Compound & Symmetry & System & Functional & Remark & Result \\
\hline
polar orthorhombic (Pca21) ZrO2 with Lu on 6.25% of the cation sites and compensating vacancies on 1.56% of the O sites & - & cell and ions relaxed to zero stress, single Zr30Lu2O63 SQS cell & HSE06 on r²SCAN+rVV10 geometries & not checked against measurements & computed E_gap (counting any defect levels) 4.85 eV \\
c-In2O3 & - & Al_i center, defect charge +3, carrier-phonon scattering not included & r²SCAN + T-matrix and Boltzmann transport & this method missed its lab check on dopants that give free carriers; the defect's scattering is probably a little low & defect density required to reduce the lattice thermal conductivity by 10% at 300 K 1.5e+19 cm^-3; defect density required to reduce the lattice thermal conductivity by 50% at 300 K 2.7e+20 cm^-3 \\
amorphous InGaZnO4 & - & Ga atom (bonded to 5 O; 3.80 Å from the defect) at an O vacancy holding one H (charge +1; as H on metal; the missing O was bonded to 2 In and 1 Ga; nearest metals Ga at 1.8 Å, In at 2.2 Å, In at 3.0 Å, Ga at 3.7 Å and Ga at 3.7 Å) & r2SCAN & not checked against measurements; a learned potential made the glass; without the cell's charged background, about 0.2 eV higher per unit of positive charge; with the core hole its sign may differ & Ga 1s binding energy shift in the initial-state approximation, relative to the Ga mean in the pristine film 0.07 eV; change in the atom's initial-state Ga 1s binding energy on introducing the defect 0.02 eV \\
Pca2_1 ZrO2 (111) slab in vacuum (8 cation layers) & - & polar c axis, coverage of 4 H2O per 46 Å² on each face & r²SCAN+rVV10 & the same calculation in HSE06 missed its lab check; some molecules are loosely bound and turn easily; sensitive to the arrangement of H; the k-mesh can miss a band edge & bulk-referenced ionization potential of the positively polarized surface 4.62 eV; E_vac − E_VBM(bulk) at the negative polar surface 8.84 eV \\
C2/m β-Ga2O3 with 4.17% Sn-for-Ga substitution (1.6×10²¹ dopants per cm³) & - & periodic neutral impurity centers of C_1h symmetry, 6 O in the first coordination shell, pristine r2SCAN lattice vectors, non-SOC calculation & HSE06 on r²SCAN geometries & not checked against measurements & ε_F − ε_c for rigid undoped-host bands at matched electron concentration 1.371 eV; Fermi-level density of states N(E_F) for the same number of electrons in rigid host bands 2.2e+21 per eV per cm³ \\
elementary step CH4* + * → CH3* + H* on W(110) & - & - & harmonic transition-state theory on r²SCAN+rVV10//rev-vdW-DF2 & the same calculation in rev-vdW-DF2 missed its lab check on barriers & log10 of the rate constant of the forward reaction in s⁻¹ at 200 °C 5.0; log10 of the rate constant of the forward reaction in s⁻¹ at 300 °C 6.0; log10 of the rate constant of the forward reaction in s⁻¹ at 400 °C 6.7; log10 k_b (s⁻¹ per site, unit coverages) at 300 °C -1.7; common logarithm of the reaction probability per molecule striking the surface from the gas at 300 °C -5.0 \\
α-quartz SiO2 & P3221 & (C_Si–P_Si) defect complex, q = +1 & r2SCAN & such values missed their lab check & initial-state O 1s BE shift vs. pristine bulk (one atom, 0.8 Å from defect center) -0.44 eV; initial-state O 1s BE shift vs. pristine bulk (one atom, 2.0 Å from defect center) 2.77 eV; initial-state O 1s ΔBE referenced to the defect-free host (1 atom, distance to defect center 2.4 Å, algebraic minimum over 2 nonequivalent sites at that distance) 2.76 eV; initial-state chemical shift of the oxygen 1s binding energy, referenced to the perfect lattice, for the atom with the higher value of 2 distinct kinds lying 2.4 Å from the centre of the defect 2.88 eV; initial-state O 1s BE shift vs. pristine bulk (one atom, 2.5 Å from defect center) 1.45 eV; initial-state O 1s BE shift vs. pristine bulk (one atom, 2.9 Å from defect center) 1.47 eV \\
hydroxylated (010) surface of β-Ga2O3 with OH densities of 5.8 nm⁻² (terminal) and 5.8 nm⁻² (bridging) & - & adsorbed product of the step O-H* + SiMe3(NMe2) → O-SiMe3* + HNMe2, at a coverage of 0.73/nm² & r²SCAN on r²SCAN+rVV10 geometries & the product may have lower forms & ΔE_vac (adsorbate-covered minus adsorbate-free surface) 0.04 eV \\
interstitial chlorine in amorphous indium gallium zinc oxide (In:Ga:Zn = 2:1:1) & - & vs. ½Cl2, Fermi level set to the CB edge, relaxed site structure for q = -1: twofold-coordinated chloride, r(Cl–In) = 2.42 Å and r(Cl–Ga) = 2.61 Å & HSE06 & a learned potential made the glass; not checked against measurements; one site in one model & formation energy in charge state -1 -0.81 eV \\
rutile SnO2 & P42/mnm & interstitial Pd & r2SCAN & the spin is unsure; a lower state may be missing & unpaired-electron count n_unp at a net charge of +4 0.0; unpaired-electron count n_unp at a net charge of +3 1; unpaired-electron count n_unp at a net charge of +2 0.0; unpaired-electron count n_unp at a net charge of +1 1; μ_Pd in the PAW sphere at defect charge state q = +3 0.57 μ_B; μ_Pd in the PAW sphere at defect charge state q = +1 0.62 μ_B \\
tetragonal P42/nmc phase of ZrO2 with Y (3.12% of cation sites) and Sc (3.12% of cation sites), charge-balanced by vacancies on 1.56% of the O sublattice & - & cell and ions relaxed to zero stress, single Zr30YScO63 SQS cell & r²SCAN+rVV10 & this method missed its lab check & ΔE vs. Pca2_1 0.9 meV per formula unit \\
diamond-cubic Ge & Fd-3m & Sn on Ge's site next to a vacancy of Ge, net spin 1 μB at charge -1 and 0 μB at charge -2 & HISS & it has rearranged away from the named sites; depends on the cell's size & configuration coordinate displacement ΔQ for the -1/-2 transition 0.88 amu^½ Å; peak atomic displacement for the -1/-2 charge-state pair 0.03 Å \\
hydroxylated monoclinic-phase HfO2(-111) with a terminal OH density of 2.3 nm⁻², a bridging OH density of 2.3 nm⁻² and 2.3 H2O per nm² & - & etch step *Hf + *OH + HF(g) + H2O(g) → *Hf-F + H2O(g) + H2O(g) (HF turning OH into H2O, with H2O as the proton's relay), simulation cell with a 1.31 nm² cross-section parallel to the surface & HSE06-D3(BJ)//r²SCAN+rVV10 & not checked against measurements & coadsorption energy of the two molecules before reaction (negative = bound) -1.66 eV; energy change of reaction, separated reactants to products after desorption -0.30 eV; best-site net reaction energy including product desorption, relative to the separated reactants -0.45 eV; energy of the adsorbed product state with respect to the separated reactants -2.12 eV \\
SiH* dissociation to H* and Si* on δ-Ni2Si(100) with Ni termination (indexed with b < a < c) & - & - & r²SCAN+rVV10//rev-vdW-DF2 & not checked against measurements; the surface itself rearranges & energy of reaction with all species adsorbed separately 0.17 eV \\
amorphous Al2O3 with 7.2 OH per 100 Å² of surface & - & reaction Mo(CO)6 → Mo(CO)5* + CO at a full inhibitor layer of methanethiol (bound by MeSH + OH* → CH3S* + H2O; 4.5 per nm²), less one molecule per cell,, 1.11 nm² surface unit cell, gas-phase pressure of 10 Pa & transition-state theory on rev-vdW-DF2//r²SCAN+rVV10 & not checked against measurements; from a constrained structure, not a true saddle; one patch of a glass that a learned potential made; the slab has a lower form; with estimated vibrations & log10 of net reaction events per site per second at 150 °C, disregarding competing reactions -23.8; log10 of net reaction events per site per second at 250 °C, disregarding competing reactions -19.3; log10 of net reaction events per site per second at 350 °C, disregarding competing reactions -16.3 \\
bare Ru(0001) & - & reaction HfCp(NMe2)3 → C11H22HfN3* + H* (by C-H scission; HfCp(NMe2)3 = (cyclopentadienyl)tris(dimethylamido)hafnium) at a full inhibitor layer of hexanethiol (bound by HexSH → C6H13S* + ½ H2; 5.7 per nm²), 1.57 nm² cell, gas at 10 Pa & transition-state theory on optB88-vdW//r²SCAN+rVV10 & not checked against measurements; from a constrained structure, not a true saddle; the inhibitors move aside, over an unknown barrier; with estimated vibrations & Arrhenius activation energy of the surface reaction starting from the adsorbed state at 250 °C 7.91 eV; log10 of the first-order rate constant for reaction of the adsorbed species, in s⁻¹, at 250 °C -67.8; log10 of the reactive sticking probability at 250 °C -81.8 \\